First-principles data

## Fe₂Si₃ (P-3m1)
r2SCAN results
atomic volume: 11.6 Å3/atom